DFT results

| formula | symmetry | functional | remark | m_e* [m_0] |
|---|---|---|---|---|
| LuTaO4 (lutetium orthotantalate) | I41/a, no. 88 | DFT-PBEsol | doubtful: two programs disagree under PBEsol | 1.92 |